Simulation summary

Crystal, Case, Functional, Remark, Result
a-InGaZnO4 cooled at a rate of 270 × 10¹² K/s, "O atom (bonded to 1 In, 1 Ga and 1 Zn; 2.74 Å from the defect) at an O vacancy holding one H (charge -1; as H on metal; the missing O was bonded to 2 In and 1 Ga; nearest metals In at 1.8 Å, Ga at 2.1 Å, In at 2.4 Å, In at 3.5 Å and Ga at 3.5 Å)", HSE06 on r2SCAN geometries, "such values missed their lab check; a learned potential made the glass; it may ionize in a larger cell; metals trap two of the electrons, and in HSE06 such forms are almost never as stable as charge +1", ¹⁷O quadrupole coupling constant (C_Q) 5.70 MHz
amorphous oxide with a metal composition of In:Ga:Zn = 4:2:3, "O atom (bonded to 4 In; 3.95 Å from the defect) at an O vacancy holding one H (charge -1; as H on metal; the missing O was bonded to 1 In, 1 Ga and 2 Zn; nearest metals Ga at 1.7 Å, Zn at 2.1 Å, In at 2.5 Å, Zn at 2.9 Å and Zn at 3.5 Å)", HSE06 on r2SCAN geometries, "such values missed their lab check; a learned potential made the glass; it may ionize in a larger cell; metals trap two of the electrons, and in HSE06 such forms are almost never as stable as charge +1", ¹⁷O quadrupole coupling constant (C_Q) 2.25 MHz
amorphous In-Zn oxide (In:Zn = 2:1), "O atom (bonded to 3 In; 3.34 Å from the defect) at interstitial H (charge -1; as a hydroxyl; nearest metals In at 2.6 Å, Zn at 2.7 Å, In at 2.7 Å, In at 2.7 Å and Zn at 2.8 Å)", HSE06 on r2SCAN geometries, "such values missed their lab check; a learned potential made the glass; it may ionize in a larger cell; metals trap two of the electrons, and in HSE06 such forms are almost never as stable as charge +1", ¹⁷O quadrupole coupling constant (C_Q) 5.33 MHz
amorphous GaZnO_x (Ga/Zn = 1/2), "O atom (bonded to 1 Ga and 3 Zn; to 1 Ga and 2 Zn without the defect; 3.02 Å from the defect) at an O vacancy (charge 0; the missing O was bonded to 4 Zn; nearest metals Zn at 1.5 Å, Zn at 1.5 Å, Zn at 1.8 Å, Ga at 2.9 Å and Zn at 3.0 Å)", LAK on r2SCAN geometries, such values missed their lab check; a learned potential made the glass, ¹⁷O quadrupole coupling constant (C_Q) 2.03 MHz
amorphous GaZnO_x (Ga/Zn = 1/1), "O atom (bonded to 2 Ga and 1 Zn at 1.86 to 1.93 Å), defect-free, quenched sample 1", HSE06 on r2SCAN geometries, such values missed their lab check; a learned potential made the glass, ¹⁷O quadrupole coupling constant (C_Q) 4.11 MHz
amorphous oxide with a metal composition of In:Ga:Zn = 2:3:1, "O atom (bonded to 2 In, 1 Ga and 1 Zn at 1.88 to 2.28 Å), defect-free, quenched sample 2", LAK on r2SCAN geometries, such values missed their lab check; a learned potential made the glass, ¹⁷O quadrupole coupling constant (C_Q) -2.85 MHz
amorphous InZnO_x (In/Zn = 1/3), "O atom (bonded to 2 In and 2 Zn; 2.68 Å from the defect) at interstitial H (charge -1; as a hydroxyl; nearest metals Zn at 2.6 Å, In at 2.7 Å, In at 2.8 Å, Zn at 2.9 Å and Zn at 2.9 Å)", r²SCAN, "such values missed their lab check; a learned potential made the glass; it may ionize in a larger cell; metals trap two of the electrons, and in HSE06 such forms are almost never as stable as charge +1", ¹⁷O quadrupole coupling constant (C_Q) 3.49 MHz; EFG asymmetry parameter η 0.76
amorphous Ga2O3 (a-Ga2O3), "O atom (of a hydroxyl; neighbours Ga at 1.85 Å (which has 4 O), Ga at 1.94 Å (5 O); H at 0.969 Å; 0.97 Å from the defect) at interstitial H (charge -1; as a hydroxyl; nearest metals Ga at 2.4 Å, Ga at 2.4 Å, Ga at 2.8 Å, Ga at 3.0 Å and Ga at 3.3 Å)", HSE06 on r2SCAN geometries, "such values missed their lab check; a learned potential made the glass; metals trap two of the electrons, and in HSE06 such forms are almost never as stable as charge +1; includes a lasting rearrangement of the glass; the sign means little, as η is near 1", ¹⁷O quadrupole coupling constant (C_Q) -7.04 MHz; EFG asymmetry parameter η 0.96